Computed values

## KAuO2 (potassium aurate) (Pmmm, #47), at T = 600 K
r²SCAN results
median mean free path Λ of thermal energy carriers: 6.9 nm
median vg (heat carriers): 3.9 km/s
median heat-carrier lifetime: 2.2 ps

## MgIn2TiO6 (R3), at 600 K
r²SCAN results
median mean free path Λ of thermal energy carriers: 33 nm
median vg (heat carriers): 3.5 km/s
median heat-carrier lifetime: 7.4 ps